Calculated properties

[LAK ΔSCF on r2SCAN geometries] low-density non-crystalline InGaZnO₄ (mass density 5.53 g/cm³), In atom (neighbours O at 2.04, 2.06, 2.15, 2.20, 2.53 and 2.59 Å; nearest metal Zn at 2.98 Å), non-defective cell, melt-quench realization 4 (remark: not checked against measurements; a learned potential made the glass): core-level In 3d binding-energy shift (relative to its element's mean in the defect-free film) = 0.12 eV
[r2SCAN+rVV10] clean Cu(111), reaction HfCl4 → HfCl3* + Cl* at a full inhibitor layer of butyl(dimethylamino)dimethylsilane (bound by SiMe2(nBu)(NMe2) → SiC8H20N* + ½ H2; 1.3 per nm²), 1.48 nm² of surface per supercell (remark: not checked against measurements; the top may be a constrained point on the way into the layer): transition-state energy (relative to the separated reactants) = -0.58 eV, shift of the transition-state energy by the inhibitor (inhibited less uninhibited surface, each at its best site) = 0.54 eV
[rev-vdW-DF2 with HSE06 band edges] HfO2 (space group Pca21), Re on Hf's site, with the pure elements as reservoirs (remark: not checked against measurements): formation energy with Fermi level in mid gap = 7.94 eV, most stable charge with Fermi level in mid gap = 1 e
[r2SCAN+rVV10] amorphous Si3N4 with 4.3 NH2 and 4.3 NH per nm², reaction N-H* + MoO2Cl2 → N-MoO2Cl* + HCl at a full inhibitor layer of CF3C2H4SH (bound by CF3C2H4SH + NH2* → C3H4SF3* + NH3; 3.4 per nm²), 1.16 nm² cell (remark: an unconfirmed saddle; one patch of a glass that a learned potential made; the slab has a lower form): reacting Mo-N distance at the transition state = 2.01 Å, reacting N-H distance at the transition state = 1.38 Å, reacting Mo-Cl distance at the transition state = 3.13 Å, reacting H-Cl distance at the transition state = 1.51 Å
[transition-state theory on HSE06-D3(BJ)//r2SCAN+rVV10] SiO₂(101) surface (α-cristobalite) bearing 4.9 OH/nm² as single silanols, reaction O-HfCl3* + OH → O-HfCl2(OH)* + Cl (ligand's substitution by a radical; following O-H* + HfCl4 → O-HfCl3* + HCl; the grafted Hf is bonded to one O and one OH of the surface), slab model with a 1.63 nm² lateral cell (remark: not checked against measurements; a lower path may exist; an electron probably moves on adsorption; the products lie above the transition state; the saddle may be that of another motion; the surface has already gained unpaired spins): log10 of the rate constant of crossing the barrier in s⁻¹ (from the adsorbed state, 100 °C) = 4.3, log10 of the rate constant of crossing the barrier in s⁻¹ (from the adsorbed state, 200 °C) = 5.9, log10 of the rate constant of crossing the barrier in s⁻¹ (from the adsorbed state, 300 °C) = 7.0, log10 of the rate constant of crossing the barrier in s⁻¹ (from the adsorbed state, 400 °C) = 7.7
[collision theory for hard spheres 5 Å across] gas-phase oxidative-addition pathway from Rh(CH₂CHCH₂)(CO) + HCl to RhH(CH₂CHCH₂)Cl(CO) (remark: not checked against measurements; no saddle was found, and the real rate may be far lower; may be far slower at low pressure): log10 of an upper bound on the rate constant in cm³ molecule⁻¹ s⁻¹ (100 °C, high-pressure limit) = -9.4, log10 of an upper bound on the rate constant in cm³ molecule⁻¹ s⁻¹ (200 °C, high-pressure limit) = -9.3, log10 of an upper bound on the rate constant in cm³ molecule⁻¹ s⁻¹ (300 °C, high-pressure limit) = -9.3, log10 of an upper bound on the rate constant in cm³ molecule⁻¹ s⁻¹ (400 °C, high-pressure limit) = -9.3
[rev-vdW-DF2] the reaction CpH* → (Cp)* + H* on Al/Ni-terminated NiAl(110) (remark: not checked against measurements): reaction energy (each species adsorbed separately) = -0.25 eV
[harmonic transition-state theory on rev-vdW-DF2] *COOH → *CO₂ + *H on Mo(110) predosed with oxygen to 10.7 atoms nm⁻², slab area 1.12 × 10⁻¹⁴ cm² per cell (remark: this method missed its lab check on clean surfaces' barriers; the layer rearranges into a lower form than its reference; the layer has a lower arrangement that the search missed; the barrier may be far too high, as the path may not begin at the reactant's lowest pose; the layer rearranges into a higher form than its reference, and a lower one may exist): log10 of the backward rate constant in s⁻¹ (300 °C, per site at unit coverages) = 2.0
[r²SCAN] AlN (space group P63mc), ordered alloy with Zn on 1 of 8 Al sites, wurtzite structure, neutral Al7ZnN8 cell of symmetry P3m1, in tension along [0001], other stresses relaxed: transverse strain (along [2-1-10], at 15% tensile strain) = -1.5 %, transverse strain (along [2-1-10], at 15.6% tensile strain) = -1.5 %, transverse strain (along [2-1-10], at 15.9% tensile strain) = -1.5 %
[RPBE + transition-state theory with r2SCAN vibrations] PdSi (space group Pnma), stoichiometric crystal (remark: the same calculation in r2SCAN missed its lab check on diffusion in compounds; a lower path may exist): Arrhenius activation energy at 300 °C of the net-transport (not tracer) diffusivity of Si (along a) = 1.75 eV, log10 of the net-transport (not tracer) diffusivity of Si in cm²/s at 100 °C (along a) = -25.2, log10 of the net-transport (not tracer) diffusivity of Si in cm²/s at 300 °C (along a) = -16.9, log10 of the net-transport (not tracer) diffusivity of Si in cm²/s at 400 °C (along a) = -14.6
[r2SCAN+rVV10] amorphous Al2O3 with 7.2 OH per nm², MoCl5 adsorbed on a full inhibitor layer of (dimethylamino)trimethylsilane (bound by SiMe3(NMe2) + H* → SiC3H9* + C2H7N; 2.7 per nm²), 1.11 nm² cell (remark: not checked against measurements; one patch of a glass that a learned potential made; the slab has a lower form): molecular adsorption energy (negative if bound) = -0.68 eV
[a mean-field microkinetic model on optB88-vdW//rev-vdW-DF2 (worse than guessing on published processes)] thermal ALD of Ru on Ru(0001) from Ru(C6H6)(chd), then (CH3)3CNH2, doses: 10 Pa for 2 s then 100 Pa for 10 s, with 5 s purges, chd: 1,3-cyclohexadiene (remark: this model missed its lab check; the model has no sink for the precursor's carbon, so any that stays limits growth; no growth of Ru, with solid C favoured; that may be false, as this functional puts deposition too far uphill): net Ru growth per cycle (100 °C) = 0.00 atoms/nm², net Ru growth per cycle (200 °C) = 0.00 atoms/nm², net Ru growth per cycle (300 °C) = 0.00 atoms/nm², net Ru growth per cycle (400 °C) = 0.00 atoms/nm²